Calculated properties

Q: What does HSE06 on r2SCAN geometries give for a Ga atom (neighbours O at 1.80, 1.83 and 1.93 Å; nearest metal Zn at 2.78 Å; 1.67 Å from the defect) with the most spin in its sphere at an O vacancy (charge +1; the missing O was bonded to 1 In, 1 Ga and 2 Zn; nearest metals Ga at 1.7 Å, Zn at 2.1 Å, Zn at 2.2 Å, In at 2.4 Å and Zn at 3.5 Å) in amorphous InGaZnO_x (In/Ga/Zn molar ratio 4/2/3) (remark: not checked against measurements; a learned potential made the glass; this method's Ga and In couplings were 30 to 70% too small in two measured radicals; the isotropic part lacks core polarization; this form is never the stable one in HSE06)?
A: The isotropic ⁶⁹Ga hyperfine coupling is 1818 MHz, the principal ⁶⁹Ga hyperfine value (smallest in size) is 1745 MHz, the principal ⁶⁹Ga hyperfine value (middle in size) is 1749 MHz and the principal ⁶⁹Ga hyperfine value (largest in size) is 1961 MHz.

Task: estimate the vdW-DF2 result for GeH4 adsorbed on the clean NiSi(010) surface, indexed in the Pnma setting with b shortest (coverage 0.89 per nm², intact) (remark: partly dissociated, with a bond stretched by over 18%; the thin slab distorts; the surface is metastable, as it has a lower form; at best metastable, as a reacted form is lower in r2SCAN+rVV10).
Answer: shortest bond from adsorbate Ge to surface Ni 2.48 Å

Task: estimate the r2SCAN ΔSCF result for Si on Zr's site next to interstitial F in monoclinic ZrO2 (space group P21/c) (charge -1, atom: Si with 1 F at 1.54 Å, 3 O at 1.60 to 1.63 Å and 1 Zr at 2.83 Å, part of the defect) (remark: such values missed their lab check; the frozen core may make Si's shifts 10 to 20% too large).
Answer: core-level Si 2p binding-energy shift (relative to Si on Zr's site at charge 0) -0.36 eV, initial-state part of the Si 2p shift (relative to Si on Zr's site at charge 0) -0.70 eV and final-state (screening) part of the Si 2p shift (relative to Si on Zr's site at charge 0) 0.34 eV

Task: estimate the transition-state theory on r2SCAN+rVV10 result for the reaction O-H* + HfCpCl3 → O-HfCl3* + CpH (HfCpCl3 = trichloro(cyclopentadienyl)hafnium) at a full inhibitor layer of (dimethylamino)trimethylsilane (bound by SiMe3(NMe2) + H* → SiC3H9* + C2H7N; 2.8 per nm²) on a-SiO2 (4.1 OH/nm²) (1.45 nm² cell, gas at 10 Pa) (remark: not checked against measurements; a higher saddle may lie on the way; one patch of a glass that a learned potential made; the slab has a lower form; with estimated vibrations).
Answer: log10 of the net rate per site in s⁻¹, ignoring competing reactions (150 °C) -29.6, log10 of the net rate per site in s⁻¹, ignoring competing reactions (250 °C) -24.4 and log10 of the net rate per site in s⁻¹, ignoring competing reactions (350 °C) -20.9

Q: What does HSE06 on r2SCAN geometries give for an In atom (bonded to 6 O; 4.00 Å from the defect) at an O vacancy holding one H (charge -1; as H on metal; the missing O was bonded to 1 In, 1 Ga and 2 Zn; nearest metals Zn at 1.7 Å, Ga at 2.0 Å, Zn at 2.3 Å, In at 2.5 Å and Zn at 3.2 Å) in amorphous InGaZnO4 with a low mass density of 4.75 g cm⁻³ (remark: such values missed their lab check, which had only other elements; a learned potential made the glass; it may ionize in a larger cell; metals trap two of the electrons, and in HSE06 such forms are almost never as stable as charge +1)?
A: The quadrupole coupling C_Q of ¹¹⁵In is -215 MHz.

Q: What does harmonic transition-state theory on optB88-vdW//rev-vdW-DF2 give for CH3NC* → CH2NC* + H* on W(110) (remark: the same calculation in rev-vdW-DF2 missed its lab check on barriers)?
A: The log10 of the forward rate constant in s⁻¹ (200 °C) is 3.7, the log10 of the forward rate constant in s⁻¹ (300 °C) is 5.2, the log10 of the forward rate constant in s⁻¹ (400 °C) is 6.3 and the log10 of the backward rate constant in s⁻¹ (300 °C, per site at unit coverages) is 5.5.

Task: estimate the GGA-PBEsol result for the band of the wag of SiH2 bonded to two Si (one mode per cell) at the reacting site after the step SiH2(g) → SiH2* (at the two atoms of one dimer (bare Si and bare Si)) on clean Si(001)-2×1 (2.4 nm² cell) (remark: the product may have lower forms).
Answer: harmonic wavenumber 528 cm-1

Task: estimate the r2SCAN+rVV10 result for Rh(111) under a methylated silica monolayer that faces it with 4 metal-bound oxygens per Si8O12 cell (a model of a low-k dielectric) (remark: an idealized interface).
Answer: shortest Rh-O distance 2.13 Å, shortest Rh-Si distance 3.25 Å, work function including the monolayer's own dipole 3.89 eV and Bader charge of the monolayer per cell -2.25 e

Q: What does r2SCAN ΔSCF on r2SCAN+rVV10 geometries give for a surface N atom (bonded to 5 Ti, and to Al of the adsorbate; 0.1 Å above the adsorbate-free surface's top heavy atom) beside intact adsorbed AlMe3 on bare (100) face of TiN (coverage 0.86 per nm²) (remark: its lab check passed, but had no case like this)?
A: The core-level N 1s binding energy (from the Fermi level, calibrated to one measured line) is 397.15 eV, the core-level N 1s binding-energy shift (relative to the substrate's own line) is -0.07 eV, the initial-state part of the N 1s shift (relative to the substrate's own line) is -0.17 eV and the final-state (screening) part of the N 1s shift (relative to the substrate's own line) is 0.10 eV.

Q: What does r²SCAN give for a substitutional N impurity at the O site in alpha-Al2O3 (charge +3, atom: N with 2 O at 1.49 to 1.51 Å and 3 Al at 2.09 to 2.27 Å, part of the defect)?
A: The Bader charge of N (ground state) is -0.45 e.

Q: What does transition-state theory on optB88-vdW//r2SCAN+rVV10 give for the reaction [C5H4N]* + Ru(tmm)(CO)3 → [C5H4N]Ru(tmm)(CO)2* + CO (Ru(tmm)(CO)3 = tricarbonyl(trimethylenemethane)ruthenium) at a full inhibitor layer of pyridine (bound by pyridine → C5H4N* + ½ H2; 4.7 per nm²) on bare Cu(111) (1.48 nm² cell, gas at 10 Pa) (remark: not checked against measurements; from a constrained structure, not a true saddle; with estimated vibrations)?
A: The Arrhenius activation energy of the reaction from the adsorbed state (250 °C) is 2.89 eV, the log10 of the rate constant of the reaction from the adsorbed state in s⁻¹ (250 °C) is -14.8 and the log10 of the reaction probability per collision (250 °C) is -27.6.

Task: estimate the ωB97M-V//ωB97X-D3(BJ) result for the bimolecular gas-phase exchange MoOF4 + AlH3 → MoH(O)F3 + AlH2F (remark: not checked against measurements).
Answer: transition-state enthalpy at 298 K (relative to the separated reactants, singlet path, step 2 of 2) -120.6 kJ/mol